DFT results

r2SCAN on HSE06 geometries predicts that F on O's site in α-quartz GeO2 in P3121 (charge 0, spin 1/2, about C1 symmetry, nucleus: Ge with 3 O at 1.77 to 1.78 Å, with the most spin) (remark: this charge is never the stable one; the isotropic part lacks core polarization) has an a_iso(⁷³Ge) of -728 MHz and a uniaxial part (A∥ − A_iso)/2 of the Ge-73 hyperfine tensor of -18.3 MHz.
HSE06 hybrid DFT predicts that a germanium–silicon divacancy (Va_Ge–Va_Si) in zinc blende SiGe (an ordered alloy, charge -1, spin 1/2, about C1 symmetry, nucleus: Ge with 3 Si at 2.41 to 2.49 Å, 3.61 Å from the atom with the most spin) (remark: the ground state is unsure; sensitive to the k-mesh; rough, as it's sensitive to the k-mesh; the isotropic part lacks core polarization) has an a_iso(⁷³Ge) of -124 MHz and a uniaxial part (A∥ − A_iso)/2 of the Ge-73 hyperfine tensor of -6.44 MHz.